rVV10+SOC run on BaBePH (space group P3m1) finished: elastic constant C13 = 34.11 GPa, elastic constant C33 = 107.0 GPa, elastic constant C44 = 50.94 GPa, Poisson's ratio (Hill average) = 0.213, longitudinal speed of sound in a polycrystal = 5.225 km/s, transverse speed of sound in a polycrystal = 3.155 km/s
PBEsol+DMFT run on rhombohedral Cr-Ru-Sn compound CrRu2Sn (space group #166) finished: largest lasting moment of a d shell in the paramagnet = 2.746 μB, largest instantaneous moment of a d shell = 3.121 μB
rev-vdW-DF2 run on cubic Mo-Pt-Ni compound MoPtNi4 (space group #216), neutral platinum vacancy (VPt), 24-atom cell finished: density of states within about 0.4 eV of the Fermi level = 1.050 states/eV per atom
TM run on tetragonal Pd-Ni-In compound Pd9NiIn2 (space group #123), silver-on-palladium substitution (AgPd) (site 3 of 4), 1 in 18 (remark: doubtful: it includes the strain energy of another functional's geometry) finished: substitution energy = 0.34 eV